Simulation summary

Compound  Case  Theory  Remark  Transition-state energy relative to the separated reactants [eV]  Barrier height measured from the adsorbed state [eV]  Shift of the transition-state energy by the inhibitor, inhibited less uninhibited surface, each at its best site [eV]
bare Ru(0001)  reaction HfCl4 → HfCl3* + Cl* at a full inhibitor layer of octylphosphonic acid (bound by OctPO3H2 → PC8H18O3* + ½ H2; 5.7 per nm²), 1.57 nm² cell  rev-vdW-DF2//r2SCAN+rVV10  not checked against measurements; from a constrained structure, not a true saddle; includes a rearrangement of the surface  3.36  3.68  5.68